According to RPBE ΔSCF on r2SCAN+rVV10 geometries, a surface W atom (bonded to 10 W, and to 2 C of the adsorbate; 0.2 Å above the adsorbate-free surface's top heavy atom) beside reacted tricarbonyl(2,3-dimethylbutadiene)ruthenium (split into C8H10O2Ru (on W) and CO (on W)) on bare W(110) (coverage 0.88 per nm²) (remark: its lab check passed, but had no case like this; other products may be lower) has a W 4f7/2 core-level binding energy relative to EF (calibrated against one experimental peak) of 31.23 eV and a W 4f7/2 binding energy shift relative to the substrate peak of -0.16 eV.